Calculated properties

Q: What does HSE give for Se$_{\mathrm{Si}}$–V$_{\mathrm{Si}}$ in diamond cubic silicon (charge 0, spin 1, about C3v symmetry, nucleus: Si with 3 Si at 2.35 to 2.37 Å, with the most spin, mean of 3 alike) (remark: the ground state is unsure; the isotropic part lacks core polarization)?
A: The A$_{iso}$(²⁹Si) is -236 MHz and the anisotropic HF interaction constant b for ²⁹Si (defined by A∥ = a + 2b) is -18.4 MHz.

Task: estimate the PBEsol on HSE06 geometries result for Cl$_{\mathrm{C}}$–H$_{\mathrm{i}}$ in 4H-silicon carbide (4H polytype, charge +1, spin 1/2, on the quasi-cubic site of C, about C1 symmetry, nucleus: Si with 4 C at 1.88 to 1.89 Å, 4.88 Å from the atom with the most spin) (remark: the isotropic part lacks core polarization).
Answer: A$_{iso}$(²⁹Si) -35.5 MHz and anisotropic HF interaction constant b for ²⁹Si (defined by A∥ = a + 2b) -0.94 MHz

Q: What does HSE give for Ag$_{\mathrm{Si}}$ in alpha-quartz silica (space group P3$_{2}$21) (charge 0, spin 1/2, about C2 symmetry, nucleus: Si with 4 O at 1.61 to 1.62 Å, 4.13 Å from the atom with the most spin, mean of 2 alike) (remark: HSE06, which gave the structure, may spread the hole too far; the isotropic part lacks core polarization)?
A: The A$_{iso}$(²⁹Si) is -1.34 MHz and the anisotropic HF interaction constant b for ²⁹Si (defined by A∥ = a + 2b) is -0.40 MHz.

Task: estimate the DD-PBE0 on HSE06 geometries result for Hf$_{\mathrm{Si}}$ in beta-silicon nitride (charge -1, spin 1/2, about Cs symmetry, nucleus: Si with 4 N at 1.67 to 1.77 Å, 2.95 Å from the atom with the most spin) (remark: the isotropic part lacks core polarization).
Answer: A$_{iso}$(²⁹Si) -17.2 MHz and anisotropic HF interaction constant b for ²⁹Si (defined by A∥ = a + 2b) -0.71 MHz